compound	system	theory	remark	removal energy (at the easiest site found, with any ligands taken from the surface) [eV]
rutile-type SnO2(110) with an adsorbed coverage of 4.7 H per nm² on the initially bare surface	removal of one surface atom as H2O(g), cell area 1.29 nm²	HSE06//r²SCAN+rVV10	not checked against measurements; a rebuilt layer, which a real surface needn't reach; an upper bound; electrons probably enter the slab's conduction band, so it's sensitive to the cell and method; its electronic state is in doubt; sensitive to the slab's thickness	1.25
pristine p(2×2)-reconstructed Si0.5Ge0.5(100) slab with tilted dimers after O adsorption at 3.3 per nm²	removal of one surface atom as Si(g), cell area 1.23 nm²	RPBE//r²SCAN+rVV10	not checked against measurements; a rebuilt layer, which a real surface needn't reach; an upper bound; one random arrangement of the alloy	5.85
4H polytype SiC(11-20), adsorbed H coverage 7.5 nm⁻² on the initially clean surface	removal of one surface atom as SiH4(g), cell area 1.07 nm²	HSE06//r²SCAN+rVV10	not checked against measurements; an upper bound	7.39